Simulation summary

crystal & space group & case & functional & result \\
\hline
arsenopyrite-type AsFeTe & - & - & AMSET without the carriers' screening of phonons (r²SCAN's bands fitted to HSE06's, with spin-orbit coupling) & fraction of electron scattering due to polar phonons in the pure crystal at 600 K 81 %; best-to-worst-axis S²σ ratio at 600 K from AMSET, at the electron concentration that maximizes the best-axis S²σ 4.4; AMSET power factor at 600 K and optimal electron doping along the most favourable axis 141.0 μW/(cm K²); AMSET n-type conductivity at 600 K for n = 10¹⁹ cm⁻³ 23 S/cm; μ$_e$ (n = 10¹⁹ cm⁻³, 600 K, AMSET) 14 cm2/V·s \\
chalcopyrite magnesium silicon phosphide & I$\bar{4}$2d, no. 122 & - & AMSET without the carriers' screening of phonons (r²SCAN's bands fitted to HSE06's, with spin-orbit coupling) & fraction of electron scattering due to polar phonons in the pure crystal at 600 K 93 %; best-to-worst-axis S²σ ratio at 600 K from AMSET, at the electron concentration that maximizes the best-axis S²σ 1.2; AMSET power factor at 600 K and optimal electron doping along the most favourable axis 11.6 μW/(cm K²); AMSET n-type conductivity at 600 K for n = 10¹⁹ cm⁻³ 108 S/cm; μ$_e$ (n = 10¹⁹ cm⁻³, 600 K, AMSET) 67 cm2/V·s \\
BiS$_6$Sb$_3$ & P2$_1$/m, no. 11 & - & AMSET without the carriers' screening of phonons (r²SCAN's bands fitted to HSE06's, with spin-orbit coupling) & fraction of electron scattering due to polar phonons in the pure crystal at 600 K 97 %; best-to-worst-axis S²σ ratio at 600 K from AMSET, at the electron concentration that maximizes the best-axis S²σ 23.3; AMSET power factor at 600 K and optimal electron doping along the most favourable axis 7.4 μW/(cm K²); AMSET n-type conductivity at 600 K for n = 10¹⁹ cm⁻³ 20 S/cm; μ$_e$ (n = 10¹⁹ cm⁻³, 600 K, AMSET) 12 cm2/V·s \\
La2PdSe3 & Pnma & - & AMSET without the carriers' screening of phonons (r²SCAN's bands fitted to HSE06's, with spin-orbit coupling) & fraction of electron scattering due to polar phonons in the pure crystal at 600 K 97 %; best-to-worst-axis S²σ ratio at 600 K from AMSET, at the electron concentration that maximizes the best-axis S²σ 9.1; AMSET power factor at 600 K and optimal electron doping along the most favourable axis 10.9 μW/(cm K²); AMSET n-type conductivity at 600 K for n = 10¹⁹ cm⁻³ 12 S/cm; μ$_e$ (n = 10¹⁹ cm⁻³, 600 K, AMSET) 7 cm2/V·s \\
LaP2 & Cc & - & AMSET without the carriers' screening of phonons (r²SCAN's bands fitted to HSE06's, with spin-orbit coupling) & fraction of electron scattering due to polar phonons in the pure crystal at 600 K 97 %; best-to-worst-axis S²σ ratio at 600 K from AMSET, at the electron concentration that maximizes the best-axis S²σ 1.5; AMSET power factor at 600 K and optimal electron doping along the most favourable axis 9.3 μW/(cm K²); AMSET n-type conductivity at 600 K for n = 10¹⁹ cm⁻³ 46 S/cm; μ$_e$ (n = 10¹⁹ cm⁻³, 600 K, AMSET) 28 cm2/V·s \\
Cd$_2$HgSSe$_2$ & Cmc2$_1$, no. 36 & - & AMSET without the carriers' screening of phonons (r²SCAN's bands fitted to HSE06's, with spin-orbit coupling) & fraction of electron scattering due to polar phonons in the pure crystal at 600 K 96 %; best-to-worst-axis S²σ ratio at 600 K from AMSET, at the electron concentration that maximizes the best-axis S²σ 1.1; AMSET power factor at 600 K and optimal electron doping along the most favourable axis 3.6 μW/(cm K²); AMSET n-type conductivity at 600 K for n = 10¹⁹ cm⁻³ 198 S/cm; μ$_e$ (n = 10¹⁹ cm⁻³, 600 K, AMSET) 124 cm2/V·s \\
Bi$_2$OSe$_2$ & P4/nmm, no. 129 & - & AMSET without the carriers' screening of phonons (r²SCAN's bands fitted to HSE06's, with spin-orbit coupling) & fraction of electron scattering due to polar phonons in the pure crystal at 600 K 91 %; best-to-worst-axis S²σ ratio at 600 K from AMSET, at the electron concentration that maximizes the best-axis S²σ 390.0; AMSET power factor at 600 K and optimal electron doping along the most favourable axis 26.0 μW/(cm K²); AMSET n-type conductivity at 600 K for n = 10¹⁹ cm⁻³ 146 S/cm; μ$_e$ (n = 10¹⁹ cm⁻³, 600 K, AMSET) 89 cm2/V·s \\
wurtzite-stannite Cu$_2$MgS$_4$Si & - & - & AMSET without the carriers' screening of phonons (r²SCAN's bands fitted to HSE06's, with spin-orbit coupling) & fraction of electron scattering due to polar phonons in the pure crystal at 600 K 90 %; best-to-worst-axis S²σ ratio at 600 K from AMSET, at the electron concentration that maximizes the best-axis S²σ 6.4; AMSET power factor at 600 K and optimal electron doping along the most favourable axis 20.5 μW/(cm K²); AMSET n-type conductivity at 600 K for n = 10¹⁹ cm⁻³ 58 S/cm; μ$_e$ (n = 10¹⁹ cm⁻³, 600 K, AMSET) 36 cm2/V·s \\
GeLiSbTe$_3$ & P3m1, no. 156 & - & AMSET without the carriers' screening of phonons (r²SCAN's bands fitted to HSE06's, with spin-orbit coupling) & fraction of electron scattering due to polar phonons in the pure crystal at 600 K 92 %; best-to-worst-axis S²σ ratio at 600 K from AMSET, at the electron concentration that maximizes the best-axis S²σ 2.5; AMSET power factor at 600 K and optimal electron doping along the most favourable axis 23.8 μW/(cm K²); AMSET n-type conductivity at 600 K for n = 10¹⁹ cm⁻³ 66 S/cm; μ$_e$ (n = 10¹⁹ cm⁻³, 600 K, AMSET) 41 cm2/V·s \\
KTe$_2$Y & R$\bar{3}$m, no. 166 & - & AMSET without the carriers' screening of phonons (r²SCAN's bands fitted to HSE06's, with spin-orbit coupling) & fraction of electron scattering due to polar phonons in the pure crystal at 600 K 97 %; best-to-worst-axis S²σ ratio at 600 K from AMSET, at the electron concentration that maximizes the best-axis S²σ 3.3; AMSET power factor at 600 K and optimal electron doping along the most favourable axis 14.0 μW/(cm K²); AMSET n-type conductivity at 600 K for n = 10¹⁹ cm⁻³ 18 S/cm; μ$_e$ (n = 10¹⁹ cm⁻³, 600 K, AMSET) 11 cm2/V·s \\
chalcopyrite zinc silicon arsenide & - & - & AMSET without the carriers' screening of phonons (r²SCAN's bands fitted to HSE06's, with spin-orbit coupling) & fraction of electron scattering due to polar phonons in the pure crystal at 600 K 90 %; best-to-worst-axis S²σ ratio at 600 K from AMSET, at the electron concentration that maximizes the best-axis S²σ 1.2; AMSET power factor at 600 K and optimal electron doping along the most favourable axis 75.4 μW/(cm K²); AMSET n-type conductivity at 600 K for n = 10¹⁹ cm⁻³ 190 S/cm; μ$_e$ (n = 10¹⁹ cm⁻³, 600 K, AMSET) 119 cm2/V·s \\
chalcopyrite magnesium silicon arsenide & I$\bar{4}$2d, no. 122 & - & AMSET without the carriers' screening of phonons (r²SCAN's bands fitted to HSE06's, with spin-orbit coupling) & fraction of electron scattering due to polar phonons in the pure crystal at 600 K 94 %; best-to-worst-axis S²σ ratio at 600 K from AMSET, at the electron concentration that maximizes the best-axis S²σ 1.4; AMSET power factor at 600 K and optimal electron doping along the most favourable axis 19.6 μW/(cm K²); AMSET n-type conductivity at 600 K for n = 10¹⁹ cm⁻³ 128 S/cm; μ$_e$ (n = 10¹⁹ cm⁻³, 600 K, AMSET) 80 cm2/V·s \\
Bi2SeS2 & R-3m & - & AMSET without the carriers' screening of phonons (r²SCAN's bands fitted to HSE06's, with spin-orbit coupling) & fraction of electron scattering due to polar phonons in the pure crystal at 600 K 96 %; best-to-worst-axis S²σ ratio at 600 K from AMSET, at the electron concentration that maximizes the best-axis S²σ 72.9; AMSET power factor at 600 K and optimal electron doping along the most favourable axis 6.8 μW/(cm K²); AMSET n-type conductivity at 600 K for n = 10¹⁹ cm⁻³ 75 S/cm; μ$_e$ (n = 10¹⁹ cm⁻³, 600 K, AMSET) 47 cm2/V·s \\
AgInMgSe$_3$ & Cm, no. 8 & - & AMSET without the carriers' screening of phonons (r²SCAN's bands fitted to HSE06's, with spin-orbit coupling) & fraction of electron scattering due to polar phonons in the pure crystal at 600 K 95 %; best-to-worst-axis S²σ ratio at 600 K from AMSET, at the electron concentration that maximizes the best-axis S²σ 1.4; AMSET power factor at 600 K and optimal electron doping along the most favourable axis 5.0 μW/(cm K²); AMSET n-type conductivity at 600 K for n = 10¹⁹ cm⁻³ 146 S/cm; μ$_e$ (n = 10¹⁹ cm⁻³, 600 K, AMSET) 91 cm2/V·s \\
AuCuS & Cmcm, no. 63 & - & AMSET without the carriers' screening of phonons (r²SCAN's bands fitted to HSE06's, with spin-orbit coupling) & fraction of electron scattering due to polar phonons in the pure crystal at 600 K 92 %; best-to-worst-axis S²σ ratio at 600 K from AMSET, at the electron concentration that maximizes the best-axis S²σ 3.2; AMSET power factor at 600 K and optimal electron doping along the most favourable axis 24.5 μW/(cm K²); AMSET n-type conductivity at 600 K for n = 10¹⁹ cm⁻³ 80 S/cm; μ$_e$ (n = 10¹⁹ cm⁻³, 600 K, AMSET) 50 cm2/V·s \\
chalcopyrite copper gallium sulfide & I$\bar{4}$2d, no. 122 & - & AMSET without the carriers' screening of phonons (r²SCAN's bands fitted to HSE06's, with spin-orbit coupling) & fraction of electron scattering due to polar phonons in the pure crystal at 600 K 93 %; best-to-worst-axis S²σ ratio at 600 K from AMSET, at the electron concentration that maximizes the best-axis S²σ 1.0; AMSET power factor at 600 K and optimal electron doping along the most favourable axis 6.2 μW/(cm K²); AMSET n-type conductivity at 600 K for n = 10¹⁹ cm⁻³ 163 S/cm; μ$_e$ (n = 10¹⁹ cm⁻³, 600 K, AMSET) 101 cm2/V·s \\
MgSe$_3$Zn$_2$ & Cc, no. 9 & - & AMSET without the carriers' screening of phonons (r²SCAN's bands fitted to HSE06's, with spin-orbit coupling) & fraction of electron scattering due to polar phonons in the pure crystal at 600 K 97 %; best-to-worst-axis S²σ ratio at 600 K from AMSET, at the electron concentration that maximizes the best-axis S²σ 1.0; AMSET power factor at 600 K and optimal electron doping along the most favourable axis 3.9 μW/(cm K²); AMSET n-type conductivity at 600 K for n = 10¹⁹ cm⁻³ 125 S/cm; μ$_e$ (n = 10¹⁹ cm⁻³, 600 K, AMSET) 78 cm2/V·s \\
Ga$_2$GeNa$_2$S$_6$ & Fdd2, no. 43 & - & AMSET without the carriers' screening of phonons (r²SCAN's bands fitted to HSE06's, with spin-orbit coupling) & fraction of electron scattering due to polar phonons in the pure crystal at 600 K 90 %; best-to-worst-axis S²σ ratio at 600 K from AMSET, at the electron concentration that maximizes the best-axis S²σ 1.1; AMSET power factor at 600 K and optimal electron doping along the most favourable axis 1.2 μW/(cm K²); AMSET n-type conductivity at 600 K for n = 10¹⁹ cm⁻³ 11 S/cm; μ$_e$ (n = 10¹⁹ cm⁻³, 600 K, AMSET) 7 cm2/V·s \\
LiAlTe2 & I-42d & - & AMSET without the carriers' screening of phonons (r²SCAN's bands fitted to HSE06's, with spin-orbit coupling) & fraction of electron scattering due to polar phonons in the pure crystal at 600 K 94 %; best-to-worst-axis S²σ ratio at 600 K from AMSET, at the electron concentration that maximizes the best-axis S²σ 1.1; AMSET power factor at 600 K and optimal electron doping along the most favourable axis 15.4 μW/(cm K²); AMSET n-type conductivity at 600 K for n = 10¹⁹ cm⁻³ 51 S/cm; μ$_e$ (n = 10¹⁹ cm⁻³, 600 K, AMSET) 32 cm2/V·s \\
Al$_2$SiTe & I$\bar{4}$2d, no. 122 & - & AMSET without the carriers' screening of phonons (r²SCAN's bands fitted to HSE06's, with spin-orbit coupling) & fraction of electron scattering due to polar phonons in the pure crystal at 600 K 88 %; best-to-worst-axis S²σ ratio at 600 K from AMSET, at the electron concentration that maximizes the best-axis S²σ 2.1; AMSET power factor at 600 K and optimal electron doping along the most favourable axis 34.4 μW/(cm K²); AMSET n-type conductivity at 600 K for n = 10¹⁹ cm⁻³ 91 S/cm; μ$_e$ (n = 10¹⁹ cm⁻³, 600 K, AMSET) 57 cm2/V·s \\
SbSiTe3 & R-3, #148 & temperature: 600, bands: hse06, carriers: electrons, doping: 19 & AMSET without the carriers' screening of phonons (r²SCAN's bands fitted to HSE06's, without spin-orbit coupling) & fraction of electron scattering due to polar phonons in the pure crystal at 600 K 91 %; polar optical phonon scattering rate of electrons in the pure crystal at 600 K 60.2 per ps; AMSET n-type conductivity at 600 K for n = 10¹⁹ cm⁻³ 152 S/cm; AMSET-predicted Seebeck coefficient α at 600 K for 10¹⁹ cm⁻³ electron doping -234 μV K⁻¹ \\
CuAlTe2 & I-42d & - & AMSET without the carriers' screening of phonons (r²SCAN's bands fitted to HSE06's, with spin-orbit coupling) & fraction of electron scattering due to polar phonons in the pure crystal at 600 K 90 %; best-to-worst-axis S²σ ratio at 600 K from AMSET, at the electron concentration that maximizes the best-axis S²σ 1.4; AMSET power factor at 600 K and optimal electron doping along the most favourable axis 46.7 μW/(cm K²); AMSET n-type conductivity at 600 K for n = 10¹⁹ cm⁻³ 87 S/cm; μ$_e$ (n = 10¹⁹ cm⁻³, 600 K, AMSET) 54 cm2/V·s \\
CaSnSr & Pnma, no. 62 & - & AMSET without the carriers' screening of phonons (r²SCAN's bands fitted to HSE06's, with spin-orbit coupling) & fraction of electron scattering due to polar phonons in the pure crystal at 600 K 95 %; best-to-worst-axis S²σ ratio at 600 K from AMSET, at the electron concentration that maximizes the best-axis S²σ 2.6; AMSET power factor at 600 K and optimal electron doping along the most favourable axis 20.8 μW/(cm K²); AMSET n-type conductivity at 600 K for n = 10¹⁹ cm⁻³ 89 S/cm; μ$_e$ (n = 10¹⁹ cm⁻³, 600 K, AMSET) 55 cm2/V·s \\
AgK$_2$TaTe$_4$ & Fddd, no. 70 & - & AMSET without the carriers' screening of phonons (r²SCAN's bands fitted to HSE06's, with spin-orbit coupling) & fraction of electron scattering due to polar phonons in the pure crystal at 600 K 96 %; best-to-worst-axis S²σ ratio at 600 K from AMSET, at the electron concentration that maximizes the best-axis S²σ 2.3; AMSET power factor at 600 K and optimal electron doping along the most favourable axis 3.8 μW/(cm K²); AMSET n-type conductivity at 600 K for n = 10¹⁹ cm⁻³ 2 S/cm; μ$_e$ (n = 10¹⁹ cm⁻³, 600 K, AMSET) 1 cm2/V·s \\
BiPdSbO6 & P312 & - & AMSET without the carriers' screening of phonons (r²SCAN's bands fitted to HSE06's, with spin-orbit coupling) & fraction of electron scattering due to polar phonons in the pure crystal at 600 K 99 %; best-to-worst-axis S²σ ratio at 600 K from AMSET, at the electron concentration that maximizes the best-axis S²σ 1.0; AMSET power factor at 600 K and optimal electron doping along the most favourable axis 2.6 μW/(cm K²); AMSET n-type conductivity at 600 K for n = 10¹⁹ cm⁻³ 20 S/cm; μ$_e$ (n = 10¹⁹ cm⁻³, 600 K, AMSET) 13 cm2/V·s \\
As$_2$Mg & I4$_1$22, no. 98 & - & AMSET without the carriers' screening of phonons (r²SCAN's bands fitted to HSE06's, with spin-orbit coupling) & fraction of electron scattering due to polar phonons in the pure crystal at 600 K 99 %; best-to-worst-axis S²σ ratio at 600 K from AMSET, at the electron concentration that maximizes the best-axis S²σ 1.8; AMSET power factor at 600 K and optimal electron doping along the most favourable axis 10.6 μW/(cm K²); AMSET n-type conductivity at 600 K for n = 10¹⁹ cm⁻³ 213 S/cm; μ$_e$ (n = 10¹⁹ cm⁻³, 600 K, AMSET) 133 cm2/V·s \\
RbCu2TaS4 & Ama2 & - & AMSET without the carriers' screening of phonons (r²SCAN's bands fitted to HSE06's, with spin-orbit coupling) & fraction of electron scattering due to polar phonons in the pure crystal at 600 K 96 %; best-to-worst-axis S²σ ratio at 600 K from AMSET, at the electron concentration that maximizes the best-axis S²σ 13.5; AMSET power factor at 600 K and optimal electron doping along the most favourable axis 3.2 μW/(cm K²); AMSET n-type conductivity at 600 K for n = 10¹⁹ cm⁻³ 1 S/cm; μ$_e$ (n = 10¹⁹ cm⁻³, 600 K, AMSET) 1 cm2/V·s \\
Cu$_2$MgSe$_4$Si & Pmn2$_1$, no. 31 & - & AMSET without the carriers' screening of phonons (r²SCAN's bands fitted to HSE06's, with spin-orbit coupling) & fraction of electron scattering due to polar phonons in the pure crystal at 600 K 92 %; best-to-worst-axis S²σ ratio at 600 K from AMSET, at the electron concentration that maximizes the best-axis S²σ 1.3; AMSET power factor at 600 K and optimal electron doping along the most favourable axis 6.6 μW/(cm K²); AMSET n-type conductivity at 600 K for n = 10¹⁹ cm⁻³ 175 S/cm; μ$_e$ (n = 10¹⁹ cm⁻³, 600 K, AMSET) 109 cm2/V·s \\
Cu2MgSnS4 & P-42m & - & AMSET without the carriers' screening of phonons (r²SCAN's bands fitted to HSE06's, with spin-orbit coupling) & fraction of electron scattering due to polar phonons in the pure crystal at 600 K 94 %; best-to-worst-axis S²σ ratio at 600 K from AMSET, at the electron concentration that maximizes the best-axis S²σ 1.0; AMSET power factor at 600 K and optimal electron doping along the most favourable axis 14.0 μW/(cm K²); AMSET n-type conductivity at 600 K for n = 10¹⁹ cm⁻³ 134 S/cm; μ$_e$ (n = 10¹⁹ cm⁻³, 600 K, AMSET) 84 cm2/V·s \\
AgAlMg$_2$Se$_4$ & I$\bar{4}$2m, no. 121 & - & AMSET without the carriers' screening of phonons (r²SCAN's bands fitted to HSE06's, with spin-orbit coupling) & fraction of electron scattering due to polar phonons in the pure crystal at 600 K 96 %; best-to-worst-axis S²σ ratio at 600 K from AMSET, at the electron concentration that maximizes the best-axis S²σ 1.0; AMSET power factor at 600 K and optimal electron doping along the most favourable axis 3.7 μW/(cm K²); AMSET n-type conductivity at 600 K for n = 10¹⁹ cm⁻³ 100 S/cm; μ$_e$ (n = 10¹⁹ cm⁻³, 600 K, AMSET) 62 cm2/V·s \\
CaPdP2O7 & Imma & - & AMSET without the carriers' screening of phonons (r²SCAN's bands fitted to HSE06's, with spin-orbit coupling) & fraction of electron scattering due to polar phonons in the pure crystal at 600 K 90 %; best-to-worst-axis S²σ ratio at 600 K from AMSET, at the electron concentration that maximizes the best-axis S²σ 5.6; AMSET power factor at 600 K and optimal electron doping along the most favourable axis 0.6 μW/(cm K²); AMSET n-type conductivity at 600 K for n = 10¹⁹ cm⁻³ 0.00 S/cm; μ$_e$ (n = 10¹⁹ cm⁻³, 600 K, AMSET) 0.0 cm2/V·s \\
AlCd$_2$CuS$_2$Se$_2$ & Cm, no. 8 & - & AMSET without the carriers' screening of phonons (r²SCAN's bands fitted to HSE06's, with spin-orbit coupling) & fraction of electron scattering due to polar phonons in the pure crystal at 600 K 95 %; best-to-worst-axis S²σ ratio at 600 K from AMSET, at the electron concentration that maximizes the best-axis S²σ 1.3; AMSET power factor at 600 K and optimal electron doping along the most favourable axis 4.1 μW/(cm K²); AMSET n-type conductivity at 600 K for n = 10¹⁹ cm⁻³ 93 S/cm; μ$_e$ (n = 10¹⁹ cm⁻³, 600 K, AMSET) 58 cm2/V·s \\